First-principles data

Crystal, Space group, Method, Remark, Theoretical density [g/cm^3]
NiAs2O, "P21/m, #11", r²SCAN, elastically unstable, 5.01
NiMnFeO4, Imma, r2SCAN+U, -, 5.32
LaRh2GaSn, "P4/nmm, #129", r²SCAN, -, 8.68
Rb3Er(PO4)2, "P-3m1, #164", r²SCAN, -, 4.54
InSnBi, I4mm, r2SCAN+rVV10, -, 8.77
SrNiSnAs, "Cmcm, #63", r²SCAN, -, 6.43
U2Mn12P7, P-6, r²SCAN, -, 7.63
Ba3AgSi2O8, "C2/m, #12", r²SCAN, elastically unstable, 5.54
V3Se4S2, "P-6m2, #187", r2SCAN+rVV10, -, 4.89
HgBi2, "I4/mmm, #139", r2SCAN+rVV10, -, 11
CaZn2(BO3)2, "P-3, #147", r2SCAN+rVV10, elastically unstable, 3.72
PdAu3F9, "Cc, #9", r²SCAN, -, 7.11